First-principles data

formula & case & method & remark & initial state energy (E$_{IS}$) with respect to the isolated neutral DB, gaseous H$_{2}$ and a hole at the In$_{0.5}$Ga$_{0.5}$As valence band edge [eV] & transition-state energy relative to an isolated neutral dangling bond, gas-phase H$_{2}$ and a hole at the valence-band maximum of In$_{0.5}$Ga$_{0.5}$As [eV] & energy of the reaction end point, taking the isolated charge-neutral dangling bond plus H$_{2}$(g) plus a hole at the In$_{0.5}$Ga$_{0.5}$As VBM as zero [eV] \\
\hline
an As dangling bond (backed by one Al, one Ga and one In) near the interface of Al2O3 on As-terminated In0.5Ga0.5As(001) & 1.1 Å into the In0.5Ga0.5As from interface 1, the upper As-terminated (001) face of In0.5Ga0.5As against Al2O3, total charge +1, reaction: As-H + H in a bond of the channel → bare As + H2 & HISS & one path at one site in one model; the bonds that change differ from those named; not checked against measurements & -0.78 & 0.84 & -0.44 \\